Calculated properties

According to r2SCAN+U, rhombohedral Al$_2$CoGaO$_6$ in R3, rhombohedral has a shear elastic modulus of 145 GPa and a Young modulus of 365 GPa.
At the r2SCAN+rVV10 level, orthorhombic BiCaLi in Pnma, orthorhombic shows a shear elastic modulus of 27 GPa and a Young modulus of 65 GPa.
At the r2SCAN level, monoclinic CoGe$_3$Ni$_3$Sb in Pm, monoclinic shows a shear elastic modulus of 62 GPa and a Young modulus of 162 GPa.
At the r2SCAN level, rhombohedral F$_6$NaTa in R$\bar{3}$, rhombohedral shows a shear elastic modulus of 7.3 GPa and a Young modulus of 13 GPa.
At the r2SCAN level, tetragonal Ge$_2$InPa$_2$ in P4/mbm, tetragonal shows a shear elastic modulus of 49 GPa and a Young modulus of 125 GPa.
According to r2SCAN+U, VO in P63/mmc has a shear elastic modulus of 107.2 GPa.
At the r2SCAN level, ScCuZnP2 in P-3m1 shows a shear elastic modulus of 57 GPa and a Young modulus of 144 GPa.
According to r2SCAN, spinel CdLu$_2$S$_4$ has a shear elastic modulus of 26 GPa and a Young modulus of 70 GPa.
According to r2SCAN, tetragonal EuNO$_2$W in P4/mmm, tetragonal has a shear elastic modulus of 116 GPa and a Young modulus of 299 GPa.
According to r2SCAN, hexagonal BTiV in P$\bar{6}$2m, hexagonal has a shear elastic modulus of 136 GPa and a Young modulus of 334 GPa.
According to r2SCAN, cubic Ta$_5$V$_{16}$Zr$_3$ in P$\bar{4}$3m, cubic has a shear elastic modulus of 15 GPa and a Young modulus of 43 GPa.
According to r2SCAN, orthorhombic ordered Hf$_{0.5}$Zr$_{0.5}$BeB in Pmmm, orthorhombic has a shear elastic modulus of 150.1 GPa and a Young modulus of 350 GPa.
According to PBE, hexagonal Al$_3$NiTi$_2$ in P6$_3$/mmc, hexagonal has a shear elastic modulus of 89 GPa and a Young modulus of 216 GPa.
At the r2SCAN level, tetragonal Pd$_{13}$Te$_5$ in I4/m, tetragonal shows a shear elastic modulus of 22 GPa and a Young modulus of 63 GPa.
At the r2SCAN level, norsethite BaC$_2$MgO$_6$ in R$\bar{3}$c, rhombohedral shows a shear elastic modulus of 29 GPa and a Young modulus of 77 GPa.
According to r2SCAN+rVV10, BiCuPd2O6 in Cmmm has a shear elastic modulus of 50 GPa and a Young modulus of 139 GPa.